Calculated properties

compound & symmetry & method & reflectance trough wavelength [nm] & minimum reflectance of the dip [%] \\
\hline
VCu3Zn2 & P4/mmm & r2SCAN & 570 & 56 \\
tetragonal CaOsSi & P4/nmm, no. 129 & r2SCAN & 580 & 31 \\
rhombohedral Zr2PSe2 & R-3m, no. 166 & r²SCAN+rVV10 & 530 & 30 \\
orthorhombic ScZrAu6 & Pmm2, no. 25 & r2SCAN & 430 & 38 \\
fluorite-type PtGa2 & - & r2SCAN & 420 & 31 \\
tetragonal Li4Ag4Al & I4/mmm, no. 139 & r2SCAN & 420 & 58 \\
tetragonal Tm2Os3Ga10 & P4/mbm, no. 127 & r2SCAN & 650 & 45 \\
rhombohedral Sc8CTe3Se3 & R-3m, no. 166 & r2SCAN & 460 & 23 \\
monoclinic Ca2Au3Zn & Cm, no. 8 & r2SCAN & 590 & 49 \\
cubic CoRuGaAl & F-43m, no. 216 & r2SCAN & 420 & 39 \\
SrMgGe & P4/nmm & r2SCAN & 390 & 45 \\
tetragonal Sc2RuGe2 & P4/mbm, no. 127 & r2SCAN & 560 & 44 \\
orthorhombic Y5RhPd2 & Pbam, no. 55 & r2SCAN & 470 & 35 \\
tetragonal SrCa2Zn3 & P4/mmm, no. 123 & r2SCAN & 690 & 52 \\
tetragonal CaY3Rh4 & P4/mmm, no. 123 & r2SCAN & 450 & 32 \\
tetragonal MnCo3 & P4/mmm, no. 123 & r2SCAN & 430 & 53 \\